{"compound": "ScVO₄", "space_group": "Cmcm", "method": "vdW-DF3-opt1", "electron effective mass m* [m0]": 1.10}
{"compound": "InSbSe₃", "space_group": "Cmc2₁", "method": "r2SCAN+D3(BJ)", "electron effective mass m* [m0]": 0.28}
{"compound": "SrAl₂TiO₆", "space_group": "R-3", "method": "mTASK", "electron effective mass m* [m0]": 2.98}
{"compound": "Se2PtS6", "space_group": "C2/m", "method": "rev-vdW-DF2", "remark": "doubtful", "electron effective mass m* [m0]": 0.44}
{"compound": "SrNa₂SiS₃Se", "space_group": "Cm", "method": "DFT-r2SCAN", "electron effective mass m* [m0]": 0.53}
{"compound": "RbKMgH₄", "space_group": "I4mm", "method": "DFT (LDA)", "electron effective mass m* [m0]": 0.44}
{"compound": "ordered Ga₀.₅Al₀.₅Se₀.₅S₀.₅", "space_group": "P3m1", "method": "r2SCAN+rVV10", "electron effective mass m* [m0]": 0.52}
{"compound": "NaLi₂Sb", "space_group": "R3m", "method": "DFT-HSE06", "electron effective mass m* [m0]": 0.18}
{"compound": "MgZnC4N4S4", "space_group": "I-4", "method": "TM", "remark": "doubtful: it relaxed to a cell whose proportions differ from the given one's by over 8%", "electron effective mass m* [m0]": 2.76}
{"compound": "Zn₃SnS₄", "space_group": "I-42m", "method": "DFT-r2SCAN", "electron effective mass m* [m0]": 0.47}
{"compound": "AgAlGeSeS₃", "space_group": "P1", "method": "r2SCAN+D3(BJ)", "electron effective mass m* [m0]": 0.29}
{"compound": "In₂S₂Se", "space_group": "Imm2", "method": "DFT-r2SCAN", "electron effective mass m* [m0]": 0.19}
{"compound": "Al3P2As", "space_group": "C222", "method": "DFT-PBEsol", "electron effective mass m* [m0]": 0.30}
{"compound": "ordered In₀.₂Al₀.₈P", "space_group": "Cm", "method": "DFT-HSE06", "remark": "doubtful", "electron effective mass m* [m0]": 0.32}
{"compound": "CsHSe", "space_group": "Pm", "method": "DFT-HSE06", "electron effective mass m* [m0]": 0.40}
{"compound": "Hg₂SiS₄", "space_group": "I-4", "method": "PBEsol+D3(BJ)", "electron effective mass m* [m0]": 0.22}
{"compound": "Sr₂SiO₄", "space_group": "I4/mmm", "method": "AM05", "electron effective mass m* [m0]": 0.53}
{"compound": "Sr₂PdSe", "space_group": "R-3m", "method": "mTASK", "electron effective mass m* [m0]": 0.26}
{"compound": "Zn3Al3Sb2AsSe3", "space_group": "Cm", "method": "r2SCAN+D3(BJ)-ATM", "electron effective mass m* [m0]": 0.14}
{"compound": "CaGa₂Se₂Te₂", "space_group": "C2", "method": "DFT (LDA)", "electron effective mass m* [m0]": 0.25}
{"compound": "Cs₂ZnCl₄", "space_group": "I4/mmm", "method": "r2SCAN+D3(BJ)-ATM", "electron effective mass m* [m0]": 0.55}
{"compound": "Ga₄BSb₅", "space_group": "Imm2", "method": "DFT-HSE06", "remark": "doubtful", "electron effective mass m* [m0]": 0.07}
{"compound": "HfSnGe₂O₈", "space_group": "Cmmm", "method": "DFT (LDA)", "electron effective mass m* [m0]": 0.29}
{"compound": "HgZn₂S₃", "space_group": "R3m", "method": "MS0", "electron effective mass m* [m0]": 0.14}